Calculated properties

Formula & Space group & Case & Functional & Remark & ΔE_f [eV] \\
\hline
Ca2Cu4Si3P & P4mm & neutral Si vacancy (site 1 of 3), 30-atom cell, from the pure elements & PET-MAD-S 1.6 (machine-learned potential) & - & 1.7 \\
CdGa2SiO6 & P-3m1 & neutral antisite cadmium on the gallium sublattice (Cd_Ga), 40-atom simulation cell, with respect to the elemental phases & BLYP+D3 & doubtful: it includes the strain energy of another functional's geometry & 3.6 \\
ScIn & P4/mmm & neutral antisite scandium on the indium sublattice (Sc_In), 32-atom cell, Sc-rich growth conditions & PET-OMat-S (machine-learned potential) & - & -0.1 \\
Cd2SeTe & P3m1 & neutral hydrogen interstitial defect (H_i), 36-atom simulation cell, with respect to the elemental phases & r2SCAN+D3(BJ)-ATM+SOC & doubtful: it includes the strain energy of another functional's geometry & 1.9 \\
Hf3Ti5Si8 & Pm & neutral antisite titanium on the hafnium sublattice (Ti_Hf) (site 1 of 3), 32-atom simulation cell, with respect to the elemental phases & PET-OMat-S (machine-learned potential) & - & 0.1 \\
Mn5Fe7Pd2Ni2 & Pm & neutral vacant nickel site (Va_Ni) (next to 8 Fe and 4 Mn), 32-atom simulation cell, with respect to the elemental phases & r2SCAN & doubtful: it includes the strain energy of another functional's geometry & 1.8 \\
WMo3Se3Te5 & P1 & neutral vacant tellurium site (Va_Te) (site 5 of 5), 24-atom simulation cell, with respect to the elemental phases & rev-vdW-DF2 & doubtful: it includes the strain energy of another functional's geometry & 2.4 \\
Sr2AgCu3P4 & P-4m2 & neutral antisite copper on the phosphorus sublattice (Cu_P) (site 1 of 3), 30-atom simulation cell, with respect to the elemental phases & vdW-DF2 & doubtful: it includes the strain energy of another functional's geometry & -0.3 \\